pristine Ru(0001), surface Ru atom (bonded to 9 Ru, and to Se of the adsorbate; level with the adsorbate-free surface's top heavy atom) beside intact adsorbed H2Se, coverage 0.99 per nm² by r²SCAN ΔSCF on r²SCAN+rVV10 geometries (remark: its lab check passed, but had no case like this; at best metastable, as a reacted form is lower) => E_B(Ru 3d5/2) (E_F = 0, calibrated to one experimental line) 279.72 eV, Ru 3d5/2 core-level shift with respect to the substrate line -0.28 eV, Ru 3d5/2 XPS shift due to initial-state effects, measured from the substrate's own peak -0.29 eV, Ru 3d5/2 core-level shift from the substrate line (final-state part only) 0.01 eV